Simulation summary

1. PdPtGe (P3m1), (11-20) surface, 6.1 Å film: HSE06 hybrid DFT (remark: doubtful: it includes the strain energy of another functional's geometry) surface energy 1.4 J/m²
2. tetragonal Ga$_{5}$PtRh$_{4}$ (P4/mmm), (110) surface plane, 8.3 Å film: r2SCAN+SOC (remark: doubtful: it includes the strain energy of another functional's geometry) surface energy 1.4 J/m²